Simulation summary

[BEEF-vdW] Te₂O₃F₂ in P1̄, #2: mean atomic volume = 16 Å^3/atom